{"compound": "ordered Sn0.5Ge1.5C", "space_group": "P3m1, no. 156", "system": "at 7.5 GPa", "method": "DFT-HSE06", "remark": "without LO-TO splitting", "highest Γ-point phonon frequency [cm⁻¹]": 722}